Simulation summary

Calculations on a vacancy–P defect pair (V_N–P_N) in hexagonal gallium nitride (overall spin moment 1 μB when the defect charge is +2, 0 μB when it is +1) with r2SCAN + one-dimensional multiphonon theory with HSE06 coupling (remark: one charge is never the lowest (negative U); one charge would lose its carrier to a band; such values missed their lab check badly, and real capture can be far faster) yield a direct multiphonon capture cross-section at 300 K (hole capture at charge +1) of 2.2e-21 cm².
With HSE06, we obtain for Sn on Hf's site next to interstitial N in monoclinic HfO2 (space group P21/c) (charge +2, spin 1/2, about C1 symmetry, nucleus: Hf with 7 O at 2.06 to 2.27 Å and 1 N at 2.38 Å, 2.38 Å from the atom with the most spin) (remark: the isotropic part lacks core polarization) a principal ¹⁷⁷Hf hyperfine value (smallest in size) of -7.97 MHz, a principal ¹⁷⁷Hf hyperfine value (middle in size) of -8.22 MHz and a principal ¹⁷⁷Hf hyperfine value (largest in size) of -10.1 MHz.
Calculations on the reaction SiH3N(CH3)2* → N(CH3)2* + SiH3* on Si-terminated CoSi2(111) precovered with 2.7 Me-amd per nm² (1.49 nm² cell, Me-amd: N,N'-dimethylacetamidinate) with harmonic transition-state theory on RPBE//rev-vdW-DF2 (remark: an adsorbed state may be short-lived; the layer has a lower arrangement that the search missed; the layer rearranges into a higher form than its reference, and a lower one may exist; only an estimate, as no saddle converged; may be too fast, as any rise to the separated fragments isn't counted; the reactant is unbound in this method, so this means little) yield a log10 of the forward rate constant in s⁻¹ (200 °C) of -14.7, a log10 of the forward rate constant in s⁻¹ (300 °C) of -10.3 and a log10 of the forward rate constant in s⁻¹ (400 °C) of -7.3.
Calculations on a vacancy–Zr defect pair (V_Sc–Zr_Sc) in C-type scandium oxide (ground-state structure at each charge state q) with HSE06 (remark: not checked against measurements) yield a relaxation volume (charge -2, Fermi level at the valence band top) of 9.3 Å³, a relaxation volume (charge -2, Fermi level at the conduction band bottom) of 6.7 Å³, a slope of the formation energy with tensile biaxial strain in the (001) plane (charge -2, Fermi level at the valence band top, minimum over orientations) of -124 meV/%, a slope of the formation energy with tensile biaxial strain in the (001) plane (charge -2, Fermi level at the valence band top, maximum over orientations) of -116 meV/%, a slope of the formation energy with tensile strain under uniaxial stress along [110] (charge -2, Fermi level at the valence band top, minimum over orientations) of -82 meV/% and a slope of the formation energy with tensile strain under uniaxial stress along [110] (charge -2, Fermi level at the valence band top, maximum over orientations) of -7 meV/%.
Calculations on an O atom (of a hydroxyl; neighbours Zn at 2.01 Å (which has 3 O), In at 2.12 Å (5 O), In at 2.62 Å (7 O); H at 0.993 Å; 0.99 Å from the defect) at an O vacancy holding two H (charge +2; as one H on metal and a hydroxyl; the missing O was bonded to 1 In and 3 Zn; nearest metals Zn at 1.9 Å, Zn at 2.0 Å, In at 2.2 Å, Zn at 2.2 Å and Zn at 2.8 Å) in non-crystalline In-Zn oxide of metal composition In:Zn = 1:2 with r2SCAN ΔSCF (remark: a learned potential made the glass; without the cell's charged background, about 0.2 eV higher per unit of positive charge) yield a core-level O 1s binding-energy shift (relative to its element's mean in the defect-free film) of 1.33 eV.
With ωB97X-D3(BJ), we obtain for the product complex of the gas-phase ligand exchange Cu(acac)2 + AlI3 → Cu(acac)I + Al(acac)I2 (doublet; acac: acetylacetonate) a Al-O distance (bond that the reaction forms) of 1.79 Å and a Al-O Mayer bond order (bond that the reaction forms) of 1.70.
With r2SCAN with a full core hole, we obtain for an O atom (neighbours Zn at 1.96 Å (which has 4 O), In at 2.07 Å (5 O), In at 2.16 Å (5 O), In at 2.37 Å (6 O)) in non-crystalline In–Ga–Zn oxide with [In]:[Ga]:[Zn] = 2:1:3 (quenched structure 6, no defects, broadening of 1 eV, energy axis shifted so the ZnO peak matches experiment) (remark: such values missed their lab check; a learned potential made the glass) an onset of the O K-edge absorption (where the cross-section reaches 0.25 Mb) of 531.36 eV, a centroid of the O K-edge absorption (over 528 to 548 eV) of 538.42 eV, a peak energy of the O K-edge absorption (1st of 4 peaks) of 532.9 eV, a peak energy of the O K-edge absorption (2nd of 4 peaks) of 535.2 eV, a peak energy of the O K-edge absorption (3rd of 4 peaks) of 538.2 eV and a peak energy of the O K-edge absorption (4th of 4 peaks) of 544.5 eV.
Calculations on initially unpassivated silicon (111), 2×2 adatom model with rest atoms, after adsorbing 10.4 chlorine atoms per nm² (cell area 1.53 nm²) with HSE06//r2SCAN+rVV10 (remark: a rebuilt layer, which a real surface needn't reach; r2SCAN+rVV10 missed its lab check on level shifts) yield a highest occupied level of the slab's upper half (relative to vacuum) of -6.41 eV and a lowest unoccupied level of the slab's upper half (relative to vacuum) of -4.79 eV.
Calculations on a Rh atom occupying a Ga lattice site (Rh_Ga) in zinc-blende gallium arsenide (space group F-43m) (overall spin moment 2 μB when the defect charge is 0, 3 μB when it is -1) with r2SCAN + one-dimensional multiphonon theory with HSE06 coupling (remark: the spin is unsure; the carrier changes its orbital on the way; from an extrapolated curve; other routes probably dominate; such values missed their lab check badly, and real capture can be far faster) yield a direct multiphonon capture cross-section at 300 K (hole capture at charge -1) of 1e-19 cm².
With r2SCAN-D4/SMD//B3LYP-D4, we obtain for aqueous-phase scission of the silicon–oxygen bond in SiF3-OSiH3 (a molecular model for SiO2) by the HF2⁻ ion (4 additional explicit H₂O, etchant at 1 mol L⁻¹, associative reaction path) (remark: this method missed its lab check) a Gibbs energy barrier at 25 °C (largest rise from the reactants or any minimum reached first, even off the path) of 29.4 kJ/mol and a log10 of the Eyring rate per bond in s⁻¹ (25 °C, 1 mol/L of etchant) of 7.6.
With LAK on r2SCAN geometries, we obtain for an O atom (bonded to 4 In; 3.39 Å from the defect) at an O vacancy (charge 0; the missing O was bonded to 3 In; nearest metals In at 1.7 Å, In at 1.9 Å, In at 2.0 Å, In at 3.6 Å and Zn at 3.7 Å) in amorphous In-Ga-Zn oxide (In:Ga:Zn = 3:1:1) (remark: such values missed their lab check; a learned potential made the glass) a quadrupole coupling C_Q of ¹⁷O of -1.37 MHz.
With DD-r2SCAN, we obtain for a vacancy–Zr defect pair (V_O–Zr_Si) in α-quartz silica (ground-state structure at each charge state q) (remark: the supercell may bias an open shell's anisotropy; not checked against measurements) a slope of the formation energy with tensile biaxial strain in the (001) plane (charge -1, Fermi level at the valence band top) of -76 meV/%, a slope of the formation energy with tensile strain under uniaxial stress along [100] (charge -1, Fermi level at the valence band top, minimum over orientations) of -58 meV/% and a slope of the formation energy with tensile strain under uniaxial stress along [100] (charge -1, Fermi level at the valence band top, maximum over orientations) of -4 meV/%.
Calculations on the reaction Mo(CH2CHCH2)Cp(CO)2* → Mo(cyclo[CCHCHCHCH])(CH2CHCH2)(CO)2* + H* on Mo(110) precovered with 11.4 O per nm² (A = 1.75 nm²) with harmonic transition-state theory on r2SCAN+rVV10//rev-vdW-DF2 (remark: the same calculation in rev-vdW-DF2 missed its lab check on clean surfaces' barriers; the layer rearranges into a higher form than its reference, and a lower one may exist; the layer has a lower arrangement that the search missed; may be too fast, as any rise to the separated fragments isn't counted) yield a log10 of the forward rate constant in s⁻¹ (200 °C) of -7.8, a log10 of the forward rate constant in s⁻¹ (300 °C) of -4.2 and a log10 of the forward rate constant in s⁻¹ (400 °C) of -1.7.
With r2SCAN, we obtain for a Ga atom (bonded to 4 O; 3.26 Å from the defect) at an O vacancy (charge 0; the missing O was bonded to 2 In, 1 Ga and 1 Zn; nearest metals In at 1.7 Å, In at 1.9 Å, Zn at 2.6 Å, Ga at 3.2 Å and Ga at 3.3 Å) in non-crystalline In–Ga–Zn oxide with [In]:[Ga]:[Zn] = 5:1:3 (remark: not checked against measurements; a learned potential made the glass; with the core hole its sign may differ) an initial-state Ga 1s binding-energy shift (relative to its element's mean in the defect-free film) of 0.38 eV and an initial-state Ga 1s binding-energy shift (relative to the same atom without the defect) of -0.10 eV.
With LC-ωPBE-D3(BJ)/SMD//B3LYP-D4, we obtain for the aqueous cleavage of the Si-H bond of Si-H on the dimer of a nine-atom cage cut from Si(100) and capped with H (a cluster model of silicon) by HF2⁻ with NH4⁺ (3 more waters included explicitly, 1 mol dm⁻³ etchant with its components already associated, proceeds associatively) (remark: this method missed its lab check) a Gibbs energy barrier at 25 °C (largest rise from the reactants or any minimum reached first) of 125.9 kJ/mol and a log10 of the Eyring rate per bond in s⁻¹ (25 °C, 1 mol/L of preassociated etchant) of -9.3.
With PBEsol on r2SCAN+rVV10 geometries, we obtain for a free film of α-PbO2-type (Pbcn) TiO2 (with water at a chemical potential of -1.5 eV from a free molecule's energy at 0 K, from bulk and surface energies alone) (remark: the same calculation in r2SCAN+rVV10 missed its lab check; probably wrong, as the bulk phases come out in the wrong order) a thickness above which it is more stable than the rutile (P42/mnm) phase (at that phase's density) of 8.0 nm.
Calculations on interstitial hydrogen near the GeO2/Ge(110) heterointerface (1.8 Å into the amorphous GeO2 from interface 2, bonded to 1 O at charge +1, bonded to 1 O at charge -1, Fermi level at the VBM of Ge, against H2 molecules) with HSE06 (remark: one site in one model; the H stays a proton, with its electrons on the stack's own atoms; not checked against measurements) yield a formation energy (charge 0) of 0.77 eV and a formation energy (charge -1) of 1.33 eV.
With HSE06 ΔSCF on r2SCAN+rVV10 geometries, we obtain for an O atom (bonded to C, and to Al of the surface; O-C 1.33 Å, O-surface Al 1.77 Å; one of 2 alike) of intact adsorbed W(CO)6 on bare AlN(10-10) surface (1.08 nm⁻² coverage) (remark: its lab check passed, but had no case like this; at best metastable, as a reacted form is lower; a bond of the surface opens) a core-level O 1s binding energy (from the vacuum level of the adsorbate-free surface, calibrated to one measured line) of 535.92 eV.
With r2SCAN, we obtain for polar Pca2₁ ZrO2 containing Ho on 12.5% of cation sites together with compensating O-site vacancies on 3.12% of O sites (zero stress, single Zr28Ho4O62 SQS, single domain, axis 1 ∥ long axis, axis 3 ∥ P (fluorite reference)) (remark: not checked against measurements; a more distorted form of the stress-free polar phase is lower) an elastic constant C44 of 70 GPa, an elastic constant C55 of 65 GPa and an elastic constant C66 of 97 GPa.
Calculations on the gas-phase abstraction Si(CH3)4 + CF3 → Si(CH2)(CH3)3 + CHF3 with PBE0-D3(BJ)//ωB97X-D3(BJ) yield a reaction enthalpy at 298 K of -13.5 kJ/mol.
With PBEsol ΔSCF on r2SCAN+rVV10 geometries, we obtain for a C atom (bonded to 2 H, N and C; one of 2 alike) of intact adsorbed trimethyl(pyrrolidino)silane on W(110) (clean surface) (0.88 nm⁻² coverage) (remark: its lab check passed, but had no case like this) a core-level C 1s binding energy (from the Fermi level, calibrated to one measured line) of 285.67 eV.
Calculations on the reaction CCHCHC(O)CCHCHC* → CCHCHCCO* + CHCHC* on Pt(111) with RPBE//rev-vdW-DF2 yield an activation barrier from the adsorbed reactant of 0.99 eV.
With r2SCAN+rVV10, we obtain for the reaction AsH2C(CH3)3(g) + Cl* → AsHC(CH3)3* + HCl(g) (exchange with a surface group; the molecule's H atom bonds to the surface group's Cl atom, and the rest of the molecule stays on the surface) at a surface Ga atom on otherwise clean GaSb(110) (a neighbouring Sb bears H, 1.58 nm² cell) a H-Cl distance at the transition state (a bond that the reaction forms) of 1.31 Å, a As-H distance at the transition state (a bond that the reaction breaks) of 2.72 Å, a Ga-Cl distance at the transition state (a bond that the reaction breaks) of 2.77 Å and a lower bound on the transition state's imaginary frequency of 184 cm-1.
With HSE06 on r2SCAN geometries, we obtain for an O atom (bonded to 1 In, 2 Ga and 1 Zn; 3.80 Å from the defect) at interstitial H (charge -1; as a hydroxyl; nearest metals Ga at 2.5 Å, In at 2.7 Å, Ga at 2.9 Å, In at 2.9 Å and Ga at 3.1 Å) in amorphous In-Ga-Zn oxide (In:Ga:Zn = 2:3:1) (remark: such values missed their lab check; a learned potential made the glass; metals trap two of the electrons, and in HSE06 such forms are almost never as stable as charge +1) a quadrupole coupling C_Q of ¹⁷O of 3.18 MHz.